Calculated properties

[hybrid DFT (HSE06)] I-42d AgInTe2(001) on P-4m2 InGaSb2(001) [zincblende (100)], fit 4 (remark: not checked against measurements): hole barrier from AgInTe2 into InGaSb2 = -0.26 eV, electron barrier from InGaSb2 into AgInTe2 = 0.43 eV
[r²SCAN+rVV10 with HSE06 band edges] cubic CsAu (110) covered by SiC (110) (F-43m): hole barrier from SiC into CsAu = -0.24 eV, electron barrier from CsAu into SiC = 0.92 eV
[r²SCAN+rVV10 with HSE06 band edges] orthorhombic SrBi2Ta2O9 (100) covered by tetragonal BaSrTi2O6 (110) [perovskite (100)]: hole barrier from BaSrTi2O6 into SrBi2Ta2O9 = 0.02 eV, electron barrier from SrBi2Ta2O9 into BaSrTi2O6 = -0.41 eV
[r²SCAN+rVV10 with HSE06 band edges] cubic ZnSe (110) covered by orthorhombic LaCrO3 (100): hole barrier from LaCrO3 into ZnSe = -1.50 eV, electron barrier from ZnSe into LaCrO3 = 0.57 eV
[r²SCAN+rVV10 with HSE06 band edges] hexagonal LiNbO2 (0001) covered by orthorhombic Na2PtO2 (001): hole barrier from Na2PtO2 into LiNbO2 = -1.36 eV, electron barrier from LiNbO2 into Na2PtO2 = -0.53 eV
[r²SCAN+rVV10] tetragonal ZnGeP2 (110) covered by cubic AlP (110) (remark: not checked against measurements): hole barrier from AlP into ZnGeP2 = -0.66 eV, electron barrier from ZnGeP2 into AlP = -0.17 eV
[hybrid DFT (HSE06)] cubic InAs (100) covered by tetragonal InGaSb2 (001) [zincblende (100)], fit 3 (remark: not checked against measurements): hole barrier from InGaSb2 into InAs = 0.69 eV, electron barrier from InAs into InGaSb2 = 0.51 eV
[r²SCAN+rVV10] F-43m CdS(110) on P-4m2 AlGaAs2(112) [zincblende (110)], fit 2 (remark: not checked against measurements): hole barrier from CdS into AlGaAs2 = -1.06 eV, electron barrier from AlGaAs2 into CdS = -0.92 eV